* a single W adatom at an A step (with a square microfacet) of Re(0001): r2SCAN+rVV10 closest Re contact distance at the base of the step 2.48 Å, q_Bader at the step foot 0.26 e, size of the Hirshfeld local spin moment at the step foot 0.00 Bohr magnetons